Calculations on Cu5YO4 (C2/c, #15) with r²SCAN+rVV10 yield a computed least direct gap of 1.38 eV.
With r²SCAN, we obtain for Zn6Fe10S21 (P1) a volume of 21 Å³ per atom.
Calculations on Zr4Ru (I4/m) with r²SCAN yield a magnetic moment of 0.0 μB per atom.
With r²SCAN, we obtain for an ordered Ta0.25Nb0.75BeB(20-21) slab (P-6m2, #187) a surface energy of 3.4 J/m².
Calculations on Mn2Sr2O5 (Pbam, #55) with r²SCAN+U yield a formation energy of -2.6 eV per atom.
Calculations on ordered Ta0.5Nb0.5O2 (Pc, #7) with r²SCAN yield a bulk modulus of 242 GPa.
With r²SCAN, we obtain for Ba4Sc3O10 (I4/mmm) a density of 5.35 g/cm³, an energy above competing phases of 91 meV/atom, a cohesive energy of 5.89 eV/atom and a states at Fermi level of 0.64 per eV per atom.
Calculations on BiSc2Se5 (C2/m) with r²SCAN+rVV10 yield a formation energy of -1.3 eV per atom.
With r²SCAN, we obtain for Co12Zr2P7 (P-6, #174) a density of 7.66 g/cm³, an energy above competing phases of -7 meV/atom, a cohesive energy of 5.10 eV/atom and a states at Fermi level of 0.34 per eV per atom.
Calculations on Ga2AgPd (P4/nmm, #129) with r²SCAN yield a volume of 17 Å³ per atom.
With r²SCAN+U, we obtain for Mo8O21 (Pc, #7) a computed band gap of 0.8 eV.
With r²SCAN+U, we obtain for CoNiO3 (R3, #146) a formation energy of -1.1 eV per atom.